Q: What does PBE+D3(BJ) give for rock-salt indium monotelluride (at 4 GPa) (remark: without LO-TO splitting)?
A: The highest Γ-point phonon frequency is 112 1/cm.

Task: estimate the PET-OMat-S (machine-learned potential) result for Cr5VC4 (P-3m1, no. 164).
Answer: C11 376.2 GPa, C12 107.1 GPa, C13 150.8 GPa, C33 384.7 GPa and C44 -284.0 GPa

Q: What does PET-OMAD-S (machine-learned potential) give for trizinc diantimonide (Pn-3m, no. 224)?
A: The cell volume per atom is 25 Å³/atom.

Q: What does PET-OMat-S (machine-learned potential) give for MnGaGe (P4/nmm, no. 129) (-1% biaxial strain in the (100) plane)?
A: The E(ε) − E(0) is 1.477 meV atom⁻¹ and the half-trace of the in-plane stress tensor (compression negative) is -1.618 GPa.

Task: estimate the MACE-MPA-0 (machine-learned potential) result for rock-salt nickel oxide (+2.4% biaxial strain in the (001) plane, other dimensions held) (remark: not the ground state).
Answer: E(ε) − E(0) 15.89 meV atom⁻¹ and half-trace of the in-plane stress tensor (compression negative) 10.65 GPa

Q: What does PET-OMat-S (machine-learned potential) give for TiWPtCu (P4mm, no. 99)?
A: The formation enthalpy is -0.2 eV/atom.

Q: What does DFT-PBEsol give for ordered Zr0.8Hf0.2S2 (Immm, no. 71)?
A: The formation enthalpy is -1.3 eV/atom.

Task: estimate the DFT (r2SCAN) result for WNiAl2 (Fm-3m, no. 225).
Answer: cell volume per atom 14 Å³/atom

Q: What does PET-MAD-S 1.6 (machine-learned potential) give for ordered In0.5Ga0.5Sb (P3m1, no. 156) (remark: without LO-TO splitting)?
A: The highest Γ-point phonon frequency is 205 1/cm.

Task: estimate the GW (G0W0@PBEsol) result for ordered In0.25Ga0.75Se (P3m1, no. 156).
Answer: calculated minimum direct band gap 1.250 eV

Task: estimate the DFT-PBE result for RuAsP (Pmn2_1, no. 31).
Answer: lowest optical-branch frequency at the BZ center (negative for an imaginary mode) 129.5 1/cm

Task: estimate the DFT-PBEsol result for an isolated sheet of ordered W0.5Mo0.5S2.
Answer: calculated minimum direct band gap 1.817 eV

Q: What does DFT (r2SCAN) give for Pb3Cr2O7 (Cmc2_1, no. 36)?
A: The maximum atom-resolved spin moment is 2.810 Bohr magnetons.

Task: estimate the DFT-PBE result for Rb2WCl6 (Fm-3m) (at 1 GPa).
Answer: average DOS within approximately ±0.2 eV of the Fermi level 1.237 states/eV per atom

Task: estimate the DFT-PBEsol result for ZnSc2Se2Te2 (C2, no. 5).
Answer: average distance from the Sc site to its 4 nearest neighbors 2.669 angstrom

Q: What does DFT (LDA) give for ferroelectric LiNbO3 (R3c)?
A: The direction-averaged hole mass mh (harmonic mean) is 1.853 m₀.

Q: What does DFT-PBEsol give for ZrTiO4 (Cmmm) (remark: doubtful)?
A: The effective mass of electrons is 0.91 m₀.

Q: What does r2SCAN+D3(BJ) give for Al3B5N8 (Amm2)?
A: The d_max from B to its first coordination shell is 1.521 angstrom.

Q: What does PBE+D3(BJ) give for ordered InSe0.5S0.5 (P6_3mc, no. 186) (at 1 GPa)?
A: The lattice parameter a is 3.925 angstrom, the c is 16.21 angstrom, the ρ_calc is 5.232 g/cm³, the ⟨dNN⟩ is 2.586 angstrom, the shortest S–neighbor distance in the first coordination shell is 2.542 angstrom and the d_max from S to its first coordination shell is 2.542 angstrom.

Q: What does PET-OMAD-S (machine-learned potential) give for Na3HF2 (C2/m) (-1.6% uniaxial strain along [100])?
A: The E(ε) − E(0) is 0.738 meV atom⁻¹ and the uniaxial normal stress (compression negative) is -1.174 GPa.

Task: estimate the DFT-PBEsol result for sodium bismuth titanate (I-42m, no. 121).
Answer: formation enthalpy -2.5 eV/atom

Q: What does DFT (r2SCAN) give for AlGaCO (R3m, no. 160) (at 20 GPa)?
A: The cell volume per atom is 11 Å³/atom.

Q: What does DFT-PBE give for cubic SrRuO3 (Pm-3m) (remark: not the ground state)?
A: The magnetic moment per atom is 0.4 μ_B/atom.
In the lab, SrRuO3 (Pnma) shows a saturation moment per atom of 0.32 μB.

Q: What does DFT (LDA) give for Cu2PbSnS5 (P3m1, no. 156)?
A: The formation enthalpy is -0.3 eV/atom.

Q: What does DFT-PBE give for lonsdaleite germanium?
A: The bulk modulus K is 60 GPa.
In experiments on Ge (Fd-3m), the bulk modulus is 76 GPa (isotropic aggregate from single-crystal elastic data).

Task: estimate the DFT-PBE result for PbZnSeTe (R3m, no. 160).
Answer: calculated bandgap 0.7 eV

Task: estimate the rigid-ion Morse (force field) result for Ba2CaTi3O9 (Cmm2, no. 35) (remark: doubtful).
Answer: lowest optical-branch frequency at the BZ center (negative for an imaginary mode) 82.27 1/cm

Q: What does LAK give for CoPtCu (I4mm)?
A: The magnetic moment per atom is 0.8 μ_B/atom.

Task: estimate the rVV10 result for niobium diselenide (R-3m, no. 166) (on the lattice of NbS2).
Answer: average DOS within approximately ±0.2 eV of the Fermi level 0.563 states/eV per atom and Fermi velocity averaged over the Fermi surface 5.209 10⁵ m/s

Task: estimate the HSE06@PBE result for lanthanum yttrium oxide (P3m1, no. 156) (+4.5% biaxial strain in the (10-10) plane).
Answer: calculated bandgap 5.9 eV

Task: estimate the WC result for silicon disulfide (Pa-3, no. 205).
Answer: calculated bandgap 0.0 eV

Q: What does DFT-PBEsol give for ZrNb3Si2Ge2 (Pmm2, no. 25) (-1.6% biaxial strain in the (001) plane)?
A: The lattice parameter a is 3.547 angstrom, the unit-cell parameter b is 7.562 angstrom, the c is 4.869 angstrom, the ρ_calc is 7.264 g/cm³, the ⟨dNN⟩ is 2.602 angstrom and the shortest Nb–neighbor distance in the first coordination shell is 2.585 angstrom.